We ran LDA on Ge2HCl5 in #14 (remark: doubtful: it includes the strain energy of another functional's geometry) and found that its enthalpy of formation is -0.82 eV/atom.
We ran HSE06 on the Nb-Pd compound NbPd in #123 and found that its enthalpy of formation is -0.37 eV/atom.
When Rb2GeSe2O8 in #166 is calculated with HSE06, the enthalpy of formation is -1.08 eV/atom.
When the magnesium zinc telluride MgZnTe2 in #156 is calculated with PBEsol, the enthalpy of formation is -0.59 eV/atom.
We ran LDA on the vanadium nickel germanide V6NiGe in #200 (remark: doubtful: it includes the strain energy of another functional's geometry) and found that its enthalpy of formation is -0.23 eV/atom.
We ran PET-OMat-S (machine-learned potential) on the Ni-Co-Cu-Sn compound NiCo2CuSn2 in #71 and found that its enthalpy of formation is 0.07 eV/atom.
When Hf2Pt2Se5Te3 in #6 is calculated with optB88-vdW (remark: doubtful: it includes the strain energy of another functional's geometry), the enthalpy of formation is -0.69 eV/atom.
We ran PBEsol on Mg3GeS2Se2 in #65 and found that its enthalpy of formation is -1.05 eV/atom.
When the Rh-Co-Pt compound RhCo6Pt in #187 is calculated with PET-OMat-S (machine-learned potential), the enthalpy of formation is -0.03 eV/atom.
When the cobalt nickel silicide CoNi2Si2 in #139 is calculated with LDA (remark: doubtful: it includes the strain energy of another functional's geometry), the enthalpy of formation is -0.15 eV/atom.
When TaMoCN in #156 (P3m1 order with 6% unlike pairs) is calculated with r2SCAN, the enthalpy of formation is -0.58 eV/atom.
We ran r2SCAN on the cobalt titanium chloride CoTiCl6 in #148 and found that its enthalpy of formation is -1.44 eV/atom.
When the lithium calcium chloride LiCaCl3 in #36 is calculated with rev-vdW-DF2, the enthalpy of formation is -2.31 eV/atom.
When AgCo2Cu2Al5 in C2/m is calculated with PBEsol, the enthalpy of formation is -0.30 eV/atom.
When the Np-Sn compound NpSn3 in #221 is calculated with PBEsol, the enthalpy of formation is -0.13 eV/atom.
We ran LDA on the Mo-Cu compound Mo2Cu3 in #129 and found that its enthalpy of formation is 0.17 eV/atom.